La₂Pd₂In (P4/mbm, tetragonal), point defect Pt(Pd), site fraction 1/12 by r²SCAN-L (remark: doubtful: it includes the strain energy of another functional's geometry) => energy of substitution -0.74 eV
Nb₂AlC MAX phase (P6₃/mmc, hexagonal), point defect Pd(Nb), site fraction 1/16 by DFT (r2SCAN) => unit-cell parameter a 3.109 Å, cell parameter along the c axis 13.88 Å, doped-site bond distance d_avg, averaged over the 3 nearest neighbours 2.411 Å, volume change per atom -0.233 %
Sn2HfSiO6 (R3), sheet, 2 layers by rMS-RPBEl => calculated lowest direct bandgap 3.545 eV
ZrPdIn₂, (001)-oriented film, slab thickness of about 10 Å, indexed in the ordered cell, In atoms nearest the surface replaced with Tl by DFT (r2SCAN) => workfunction 4.13 eV
Cd₃Hg₃S₅Te (Cm, monoclinic), point defect Te(S)⁰ (site 3 of 3), relative to the pure elements, supercell of 36 atoms by SevenNet-l3i5 (machine-learned potential) => E_f 0.32 eV
Y₂CuO₄ (I4/mmm, tetragonal) by MACE-MPA-0 (machine-learned potential) => cell volume per atom 12.7 Å^3/atom
GdVO₃ (Pnma, orthorhombic), (100) face, film 5.6 angstroms in thickness by DFT (PBEsol) (remark: not the ground state) => ⟨dNN⟩ 1.966 Å, vertical distance between the film's topmost and bottommost nuclei 4.671 Å, shortest interatomic contact 1.854 Å
PtPd₃Al₃Si (R3, rhombohedral), point defect Ga(Pt), site fraction 1/4 by hybrid DFT (HSE06) (remark: doubtful: it includes the strain energy of another functional's geometry) => energy of substitution 3.46 eV
NbCu₂ (P6₃/mmc, hexagonal), (10-10) face, film 8.4 angstroms in thickness by DFT (r2SCAN) => surface energy σ 2.05 J/m^2
ordered PtGe₀.₅Sn₀.₅ (Pmmn, orthorhombic) by optB88-vdW => DOS within ~0.2 eV of EF 0.421 states/eV per atom
Ti₂WB₂, (100)-oriented film, slab thickness of about 9 Å, indexed in the ordered cell, Ti atoms nearest the surface replaced with Sc by DFT (r2SCAN) => workfunction 3.40 eV
RaPdO₃ (P6₃mc, hexagonal), point defect V(Pd)⁰, simulation box of 30 atoms by TASK => total spin moment per cell 3.994 μ_B, maximum atom-resolved spin moment 0.452 μ_B